Within DD-r2SCAN, Cl on Si's site in diamond cubic Si (space group Fd-3m) (net spin 1 μB at charge +2 and 0 μB at charge +1) (remark: the spin is unsure; may be a broken-symmetry spin state; such values missed their lab check) is found to have an E_rel (q = +2, from the q = +1 geometry) of 0.08 eV, a Huang–Rhys factor on the q = +2 potential energy surface, starting from the q = +1 structure of 4.6, a ħΩ (charge +2, +2/+1 configuration coordinate) of 18 meV, an E_rel (q = +1, from the q = +2 geometry) of 0.07 eV, a Huang–Rhys factor on the q = +1 potential energy surface, starting from the q = +2 structure of 4.1 and a ħΩ (charge +1, +2/+1 configuration coordinate) of 18 meV.
Within HISS, interstitial Ru in monoclinic HfO2 (space group P21/c) (net spin 0 μB at charge 0 and 1 μB at charge -1, in a metastable form at charge 0) (remark: a lower electronic state was found; one charge is never the lowest (negative U); such values missed their lab check) is found to have an E_rel (q = 0, from the q = -1 geometry) of 1.67 eV, a Huang–Rhys factor on the q = 0 potential energy surface, starting from the q = -1 structure of 45, a ħΩ (charge 0, 0/-1 configuration coordinate) of 33 meV, an E_rel (q = -1, from the q = 0 geometry) of 1.61 eV, a Huang–Rhys factor on the q = -1 potential energy surface, starting from the q = 0 structure of 56 and a ħΩ (charge -1, 0/-1 configuration coordinate) of 25 meV.
Pt on Si's site in α-quartz SiO2 (space group P3221) (net spin 2 μB at charge 0 and 1 μB at charge -1) was studied in r²SCAN (remark: such values missed their lab check), where its E_rel (q = 0, from the q = -1 geometry) equals 0.94 eV and its E_rel (q = -1, from the q = 0 geometry) equals 0.97 eV.
Within HISS, a B_i center in 4H-carborundum (M_tot = 0 μ_B at q = +3, M_tot = 1 μ_B at q = +2, metastable state at q = +2) (remark: such values missed their lab check) is found to have an E_rel (q = +3, from the q = +2 geometry) of 1.01 eV.
A V_Ga center in gallium(III) nitride (M_tot = 0 μ_B at q = +1, M_tot = 1 μ_B at q = 0, metastable state at q = 0) was studied in r²SCAN (remark: the spin is unsure; may be a broken-symmetry spin state; such values missed their lab check), where its E_rel (q = +1, from the q = 0 geometry) equals 0.37 eV, its Huang–Rhys factor on the q = +1 potential energy surface, starting from the q = 0 structure equals 8.9, its ħΩ (charge +1, +1/0 configuration coordinate) equals 31 meV, its E_rel (q = 0, from the q = +1 geometry) equals 0.34 eV, its Huang–Rhys factor on the q = 0 potential energy surface, starting from the q = +1 structure equals 8.4 and its ħΩ (charge 0, +1/0 configuration coordinate) equals 29 meV.
Within HSE, a P_Si center in beta-trisilicon tetranitride (space group No. 176) (total magnetization (μB): 0 for q = -1, 1 for q = -2) (remark: it has rearranged away from the named sites; one charge is never the lowest (negative U); such values missed their lab check) is found to have an E_rel (q = -1, from the q = -2 geometry) of 2.10 eV, a Huang–Rhys factor on the q = -1 potential energy surface, starting from the q = -2 structure of 29, a ħΩ (charge -1, -1/-2 configuration coordinate) of 69 meV, a ħΩ (charge -2, -1/-2 configuration coordinate) of 37 meV and a luminescence band width at 0 K for capture of a hole by the defect with charge -2 of 0.66 eV.
Within HSE, a vacancy of O next to a vacancy of O in InGaZnO4 (space group P2/m) (with its cations ordered, on the O site with 3 In + 1 Zn neighbours at a mean 2.12 Å and the O site with 3 In + 1 Zn neighbours at a mean 2.12 Å, net spin 1 μB at charge +1 and 0 μB at charge 0, in a metastable form at charge 0) (remark: one charge is never the lowest (negative U); such values missed their lab check) is found to have an E_rel (q = +1, from the q = 0 geometry) of 1.14 eV, a Huang–Rhys factor on the q = +1 potential energy surface, starting from the q = 0 structure of 63, a ħΩ (charge +1, +1/0 configuration coordinate) of 15 meV, a ħΩ (charge 0, +1/0 configuration coordinate) of 14 meV and a luminescence band width at 0 K for capture of a hole by the defect with charge 0 of 0.39 eV.